Crystal & Space group & System & Method & Remark & Equilibrium activation energy of diffusion by Ru vacancies, from its most stable site (Ru-rich) [eV] & Equilibrium activation energy of diffusion by Si vacancies, from its most stable site (Ru-rich) [eV] & Equilibrium activation energy of diffusion by Ru vacancies, from its most stable site (Si-rich) [eV] & Equilibrium activation energy of diffusion by Si vacancies, from its most stable site (Si-rich) [eV] \\
\hline
RuSi & Pm$\bar{3}$m & W in solid solution, chemical-potential range limited by precipitation of the pure elements or by vacancies forming spontaneously, without other compounds as competing phases & DFT (r2SCAN) & this method missed its lab check; may not be converged with the cell's size; this route is in doubt & 4.86 & 5.48 & 4.59 & 6.29 \\